DFT results

Formula	System	Method	Remark	ETS relative to neutral DB + HF(g) [eV]
Ge dangling bond, two Ge and one Si backbonds, near the SiO₂/Si₀.₂₅Ge₀.₇₅(001) interface with relaxed Si₀.₂₅Ge₀.₇₅	0.5 Å into the Si0.25Ge0.75 from interface 2, total charge 0, reaction: Ge• + HF → Ge-F + H	r2SCAN+rVV10	one path at one site in one model; a route with other bond changes is lower; not checked against measurements	1.43